First-principles data

compound	space group	functional	bulk modulus [GPa]	measured
MgMnSn	Pnma	DFT-r2SCAN	57	-
AlGe2Si2As	Pmn21	r2SCAN+rVV10	82	-
marcasite-type iron diselenide	Pnnm	DFT-r2SCAN	125	bulk modulus 114.1 GPa (marcasite type (ferroselite), single crystal, 298 K, third-order Birch-Murnaghan fit, pressure derivative fixed at 4.6, X-ray diffraction under pressure)
Li2CuVSe2S2	Cmm2	DFT-r2SCAN	19	-
Cr2O3F	Amm2	DFT-r2SCAN	212	-
Be2Si2C3	P42/nmc	DFT-r2SCAN	209	-
WReB	Ima2	DFT-r2SCAN	376	-
Ba4SrRh2Pd2Ge4H5F	Imm2	DFT-r2SCAN	51	-
AuIrS2	R-3m	DFT-r2SCAN	130	-
CoZn3	P63/mmc	DFT-r2SCAN	118	-
MnCoSn	Cmcm	DFT-r2SCAN	104	-
Sc2BC2	I4/mmm	DFT-PBEsol	148	-
BAs3O6	P21	DFT-r2SCAN	11	-
V2BS	P63/mmc	DFT-PBEsol	207	-
ZnO (zinc(II) oxide)	P42/mnm	DFT-r2SCAN	138	ZnO (zincite, P63mc): bulk modulus 143.5 GPa (single crystal, 298 K, adiabatic)
CaP3NOF18	P1	r2SCAN+rVV10	15	-